compound & method & specific resistance [fΩ m²] \\
\hline
a Σ3(112) grain boundary in Mo with S for its tight atom & LDA (SIESTA, on a learned potential's structure, single-ζ) & 1.259 \\
(10$\bar{1}$1) GB in Ru containing O interstitials at sites 1 and 2 (2× supercell) & LDA (SIESTA, unrelaxed, minimal basis) & 0.4331 \\
Ir Σ3(111) with substitutional Si at one expanded GB site in a cell of 2 times the boundary area & r2SCAN (our DFT code, on a learned potential's structure, mesh ang: 32, transmission mesh ang: 180) & 0.7974 \\
(10$\bar{1}$3) grain boundary in ruthenium with carbon occupying interstitial position 1 & LDA (CP2K, unrelaxed, minimal basis) & 0.2734 \\